Computed values

Formula  Theory  Remark  Permeation transition-state energy relative to the gas phase [eV]  Penetration barrier from the upper-side physisorption minimum [eV]  Activation energy Ea from the in-pore minimum to the highest point of the crossing path [eV]
one Ar atom on free-standing monolayer 1H-MoS2 with a vacancy of one Mo and three of its S neighbours (cut from the upper face)  RPBE-D3(0) on r²SCAN+rVV10 geometries  r2SCAN+rVV10 missed its lab check on the few such cases measured; the defect has reconstructed, with an atom moved to another site; partly strain, at r2SCAN+rVV10's lattice constant  4.33  4.43  4.45